non-crystalline InGaZnO4 carrying 6.9 OH per nm² of surface, Zn atom (bonded to 2 C, and to O of the surface) of intact adsorbed ZnEt2, surface coverage 0.43 nm⁻²
functional: PBEsol ΔSCF on r2SCAN+rVV10 geometries
remark: its lab check passed, but had no case like this; one small patch, and a learned potential made the glass; the surface is metastable, as it has a lower form; its calibration, in a metal, may not carry over
Zn 2p3/2 binding energy (referenced to the vacuum level of the adsorbate-free surface, calibrated to one measured line): 1026.33 eV

fluorinated wurtzite ZnO(10-10), with 11.9 F per nm², surface Zn atom (bonded to 2 O and 2 F, and to Cl of the adsorbate; 2.6 Å below the adsorbate-free surface's top heavy atom) beside intact adsorbed MoO2Cl2, coverage 0.75 per nm²
functional: r2SCAN ΔSCF on r2SCAN+rVV10 geometries
remark: its lab check passed, but had no case like this; the surface is metastable, as it has a lower form; partly dissociated, with a bond stretched by over 18%; its calibration, in a metal, may not carry over; at best metastable, as a reacted form is lower; a bond of the surface opens
Zn 2p3/2 binding energy (referenced to the vacuum level of the adsorbate-free surface, calibrated to one measured line): 1028.49 eV